Computed values

Zr4Fe6Ge7 [No. 229] by PBEsol => cell volume per atom 14.7 Å3/atom